Simulation summary

crystal  case  method  remark  result
c-silicon  substitutional carbon paired with a nitrogen interstitial defect, charge -1, Cs symmetry, local vibrational mode: the 2nd highest of 5  HSE06 at r²SCAN's lattice  -  harmonic wavenumber for a supercell of 64 lattice sites with single-k-point sampling 737 cm^-1
amorphous SiO2 surface model (OH coverage = 4.1 nm⁻²)  band of the rock of CH3 bonded to N (the 2nd highest in wavenumber of 3 such; 3 modes per cell) at the reacting site before the step O-H* + O-Hf(C5H5)(NMe2)2* → (O)2Hf(C5H5)(NMe2)* + HNMe2 (earlier: HfCp(NMe2)3 binds at O-H and loses NMe2 as HNMe2), slab model with a cell area of 1.5 nm²  r²SCAN+rVV10  such values missed their lab check in r2SCAN+rVV10; one small patch, and a learned potential made the glass  harmonic freq. (intensity-weighted avg.) 1157 cm^-1; ω_harm (D in place of H) 984 cm^-1